- Ga3Al2As3Sb2 (space group Cm), (010) surface, 6.2 Å film: PBEsol work function 4.94 eV
- Ta2MoS5Se, neutral Se vacancy in a sheet, 36-atom cell: HSE06 (remark: doubtful) work function 5.80 eV